Crystal & Space group & Method & E$_{form}$ [eV per atom] \\
\hline
Mo$_2$Ta$_5$ & C2/m, #12 & MACE-MPA-0 (machine-learned potential) & -0.13 \\
Ru$_4$NbGe$_3$ & I4/mmm, #139 & r²SCAN & -0.27 \\